DFT results

When the gas-phase dissociative electron attachment e⁻ + GaMe3(CO) → GaMe3⁻ + CO is calculated with B2GP-PLYP-D3(BJ)//ωB97X-D3(BJ) (remark: not checked against measurements), the reaction threshold energy from thermochemistry at 0 K is 0.37 eV.

We ran ωB97M-V//ωB97X-D3(BJ) on the gas-phase dissociative electron attachment e⁻ + Zr(OMe) → Zr⁻ + OCH3 (remark: not checked against measurements; an atom's spin-orbit lowering may be too small) and found that its reaction threshold energy from thermochemistry at 0 K is 4.44 eV.

When the gas-phase ion-pair formation e⁻ + c-C4H7F → C4H6F⁺ (SMILES F[C]1CCC1) + H⁻ + e⁻ (parent molecule: fluorocyclobutane) is calculated with CCSD(T)//ωB97X-D3(BJ) (remark: not checked against measurements), the reaction threshold energy from thermochemistry at 0 K is 10.60 eV.

We ran CCSD(T)//ωB97X-D3(BJ) on dissociative electron attachment to gas-phase CrCl3 yielding CrCl2⁻ + Cl (remark: not checked against measurements; some of this molecule's thresholds have a large triples correction) and found that its reaction threshold energy from thermochemistry at 0 K is 0.44 eV.

When the gas-phase ion-pair formation e⁻ + BeMe → Be⁺ + CH3⁻ + e⁻ is calculated with B2GP-PLYP-D3(BJ)//ωB97X-D3(BJ) (remark: not checked against measurements), the reaction threshold energy from thermochemistry at 0 K is 11.25 eV.

We ran B2GP-PLYP-D3(BJ)//ωB97X-D3(BJ) on the gas-phase ion-pair formation e⁻ + MoO(Me-amd) → Mo(Me-amd)⁺ + O⁻ + e⁻ (Me-amd: N,N'-dimethylacetamidinato) (remark: not checked against measurements) and found that its reaction threshold energy from thermochemistry at 0 K is 11.12 eV.

We ran B2GP-PLYP-D3(BJ)//ωB97X-D3(BJ) on the gas-phase ion-pair formation e⁻ + B(NHMe)3 → B(NHMe)2⁺ + NHMe⁻ + e⁻ (remark: not checked against measurements) and found that its reaction threshold energy from thermochemistry at 0 K is 9.95 eV.

When the gas-phase dissociative ionization e⁻ + tBu-dad → (CH3)3CNCH⁺ + (CH3)3CNCH + 2 e⁻ (parent molecule: 1,4-di-tert-butyl-1,4-diazabutadiene) is calculated with ωB97M-V//ωB97X-D3(BJ), the reaction threshold energy from thermochemistry at 0 K is 9.68 eV.

We ran r2SCAN-D4//ωB97X-D3(BJ) on the reaction GeF(NH2)(g) + e⁻ → Ge(NH2)(g) + F⁻(g) (remark: not checked against measurements) and found that its reaction threshold energy from thermochemistry at 0 K is 2.20 eV.

When the gas-phase ion-pair formation e⁻ + TaCl3(NMe2) → TaCl3⁺ + NMe2⁻ + e⁻ is calculated with B2GP-PLYP-D3(BJ)//ωB97X-D3(BJ) (remark: not checked against measurements), the reaction threshold energy from thermochemistry at 0 K is 10.99 eV.

When the gas-phase dissociative ionization e⁻ + Ta(NMe2)3 → Ta(NMe2)2⁺ + NMe2 + 2 e⁻ is calculated with B2GP-PLYP-D3(BJ)//ωB97X-D3(BJ) (remark: not checked against measurements; a ground state's spin is unsure), the reaction threshold energy from thermochemistry at 0 K is 9.57 eV.

When the gas-phase ion-pair formation e⁻ + GaMe2(NSi2H6) → GaMe2⁺ + NSi2H6⁻ + e⁻ is calculated with PBE0-D3(BJ)//ωB97X-D3(BJ) (remark: not checked against measurements), the reaction threshold energy from thermochemistry at 0 K is 7.21 eV.